PBEsol on r²SCAN geometries predicts that Cr diffusion via vacancies in hexagonal NbN (P-6m2) (substitutional on the Nb site, paired with V_Nb) (remark: the same calculation in r2SCAN missed its lab check) has an activation energy for diffusion with a frozen-in vacancy concentration of 2.99 eV.

a mean-field microkinetic model on optB88-vdW//rev-vdW-DF2 (worse than guessing on published processes) predicts that thermal ALD of TiSi2 on Si/Ti-terminated C54-TiSi2(131) (axes a < b < c) from Ti(N(CH3)2)2Cl2, then SiH3N(CH3)2 (doses: 10 Pa for 2 s then 100 Pa for 10 s, with 5 s purges) (remark: this model missed its lab check; growth from the precursor alone may be false; the model has no sink for the precursor's carbon, so any that stays limits growth; saturation is unsure, as dense layers rebuild the surface; no growth of TiSi2, with solid C favoured; that may be false, as this functional puts deposition too far uphill; not yet steady) has a net Si growth per cycle at 400 °C of 0.081 atoms/nm² and a net Ti growth per cycle at 400 °C of 0.041 atoms/nm².

r²SCAN+rVV10//rev-vdW-DF2 gives H transfer from adsorbed CH3CH(CH3)OH to the surface, leaving adsorbed CH3CH(CH3)O, on Ir(111) already bearing 1.9 MeCp ligands per square nanometer (1.61 nm² of surface per periodic cell) (remark: the same calculation in rev-vdW-DF2 missed its lab check on clean surfaces' barriers) a reaction barrier measured from the adsorbed reactant of 0.55 eV.

r2SCAN predicts that an O atom (bonded to 2 Ga and 1 Zn; 3.58 Å from the defect) at interstitial H (charge +1; as a hydroxyl; nearest metals Ga at 2.4 Å, Zn at 2.6 Å, In at 2.7 Å, Ga at 3.2 Å and Zn at 3.3 Å) in low-density a-InGaZnO4 (ρ = 4.75 g/cm³) (remark: such values missed their lab check; a learned potential made the glass; includes a lasting rearrangement of the glass; the sign means little, as η is near 1) has a C_Q(¹⁷O) of 4.50 MHz and an asymmetry η_Q of the quadrupole coupling tensor of 0.91.

r²SCAN+rVV10 gives the reaction Si-N + HCl → Si-Cl + H-N of one molecule with one Si-N bond in amorphous Hf2Si2O5N2 (at one 1.75 Å bond picked for a low transition state, with the attacked Si bonded to 2 O and 2 N, and the leaving N to 3 Si at angles of 110° and 120° to the bond) (remark: barely checked against measurements; a learned potential made the glass; other bonds change too; probably about 0.2 eV too low, to judge by coupled cluster on molecules; the search is unsure in glasses with a metal; the attacked bond doesn't fully break; a higher saddle may lie on the way) a ΔE‡ (relative to the separated gas molecule and glass) of 1.32 eV.

harmonic transition-state theory on RPBE//rev-vdW-DF2 predicts that the reaction Hf(NH3)Cp2Cl2* → Hf(HCl)(NH2)Cp2Cl* on Hf/N-terminated HfN(100) (remark: an adsorbate's ring lies on the surface, and has nearly left its metal; the barrier may be far too high, as the path may not begin at the reactant's lowest pose; only an estimate, as no saddle converged) has a log10 of the reverse rate coefficient in s⁻¹ at 300 °C of -2.3.

HSE06 predicts that the indium vacancy near the interface between Al2O3 and As-terminated In0.5Ga0.5As(001) (8.4 Å from interface 2 on the In0.5Ga0.5As side, lower As-terminated In0.5Ga0.5As (001) abutting Al2O3, 4×As coordination) (remark: one site in one model; a metastable level; the defect moves or rebonds away from this site; this method missed its lab check) has a (+3/+2) charge transition level above the VBM of In0.5Ga0.5As of 0.34 eV, an E_CBM(In0.5Ga0.5As) − ε(+3/+2) of 0.18 eV, a trap energy E_T − E_V for the +3/+2 transition, with respect to the a-Al2O3 valence band of 3.93 eV and an E_CBM(a-Al2O3) − ε(+3/+2) of 1.51 eV.

PBE0-D3(BJ)//ωB97X-D3(BJ) gives the product complex of the gas-phase abstraction Cu(dmap)2 + OH → Cu(CH3N(CH2)CH2CH(CH3)O)(dmap) + H2O (singlet; dmap: 1-dimethylamino-2-propoxide) (remark: not checked against measurements) an enthalpy minus the summed enthalpies of the isolated reactants, all at 298 K of -216.9 kJ mol⁻¹.

HSE06 gives an Ag dopant on a Zn site (Ag_Zn) in cubic ZnS (global-minimum configuration found for each charge state) (remark: a charge isn't stable at this strain; not checked against measurements) an E_f(strained) − E_f(unstrained) for q = +1 at E_F = E_VBM, hydrostatic ΔV/V_0 = -1.5% of 56 meV, a change in defect formation energy at -2% biaxial strain in the (001) plane, most favorable orientation, charge state +1, Fermi level at the VBM of 2 meV, a change in defect formation energy at +2% biaxial strain in the (001) plane, most favorable orientation, charge state +1, Fermi level at the VBM of -28 meV, an E_form(ε = -1%) − E_form(ε = 0), uniaxial σ ∥ [110], q = +1, E_F = E_V, lowest-energy orientation of 44 meV and an E_form(ε = +1%) − E_form(ε = 0), uniaxial σ ∥ [110], q = +1, E_F = E_V, lowest-energy orientation of -30 meV.

RPBE gives a single Mo atom adsorbed at an A-type, square-microfaceted step of Au(111) (remark: the adatom is metastable, as it's lower once it enters or rearranges the surface) a relative energy of the lower-edge step site (terrace = 0) of -0.839 eV.

HSE06 ΔSCF predicts that a Si atom (bonded to 3 O at 1.61 to 1.65 Å and 1 Si at 2.38 Å; 1.3 Å from the defect's centre; 1.7 Å into the amorphous SiO2 from the SiO2/HfO2 interface nearest the channel's upper face) at an O vacancy (charge 0; 1.6 Å into the amorphous SiO2 from the SiO2/HfO2 interface nearest the channel's upper face) in a stack of HfO2/SiO2 bilayer on (001) silicon (remark: atoms' shifts narrowly missed their lab check; one small model of the interface; the frozen core made Si's shifts 12% too large in test molecules) has a XPS binding-energy shift of Si 2p from the same atom's defect-free value of -0.39 eV.

HSE06 predicts that C on As's site next to Sn on In's site in CuAu-I ordered InGaAs2 (P-4m2) (an ordered alloy, in its lowest form at each charge) (remark: not checked against measurements) has a relaxation volume ΔV_rel of the 0 charge state of -30.1 Å3, a slope of the defect formation energy versus biaxial strain in the (001) plane (tensile positive) for charge state 0 of 116 meV/%, a min ∂E_form/∂ε for uniaxial stress along tetragonal [100], tension positive, minimum taken over orientations, charge state q = 0 of 48 meV/% and a maximum strain derivative of the defect formation energy over orientations, uniaxial tension along [100] of the tetragonal cell, charge state 0 of 66 meV/%.